Crystal & Space group & Theory & Computed energy gap [eV] \\
\hline
Ir$_{2}$Rh$_{3}$Pt$_{2}$ & C2/m & DFT-PBEsol & 0.00 \\